DFT results

PBEsol predicts that Ni2MnGa (I4/mmm) (P = 5 GPa) has a relative change in volume ΔV/V0 of -2.541 %. r2SCAN gives Ta2Ti2S6TeSe (Cm) a theoretical Eg of 0.00 eV. r2SCAN gives Ba2IrAu (R3m) (+2.4% biaxial strain in the (0001) plane) (remark: doubtful: the average over energy may be far from the value at the Fermi level itself, and can even change the other way) a D(E) averaged from about 0.2 eV below to about 0.2 eV above EF of 0.655 states/eV per atom. r2SCAN predicts that ordered SnSe0.25S0.75 (Pm) (-1.2% biaxial strain parallel to (010)) has a V/N of 25.4 Å³/atom.